First-principles data

rhombohedral MgTi2B2N2 (R-3m, No. 166) by PBE → shear modulus G 171 GPa, Young's modulus E 406 GPa